{"compound": "SiH3 on O-precovered Ru(0001) (5.9 O/nm²)", "system": "1.02 nm² cell", "method": "r2SCAN+rVV10//rev-vdW-DF2", "remark": "the same calculation in rev-vdW-DF2 missed its lab check on clean surfaces", "formation energy (against SiH4(g) and H2(g)) [eV]": -2.30, "change in adsorption energy from the clean surface (positive if weaker) [eV]": 0.68}